amorphous-phase InGaZnO4, O atom (bonded to 1 Ga and 2 Zn; 3.29 Å from the defect) at interstitial H (charge -1; as a hydroxyl; nearest metals Zn at 2.4 Å, Zn at 2.4 Å, Zn at 2.4 Å, Zn at 2.9 Å and Zn at 3.0 Å); LAK on r2SCAN geometries (remark: such values missed their lab check; a learned potential made the glass; metals trap two of the electrons, and in HSE06 such forms are almost never as stable as charge +1; includes a lasting rearrangement of the glass; the sign means little, as η is near 1); quadrupole coupling C_Q of ¹⁷O -4.27 MHz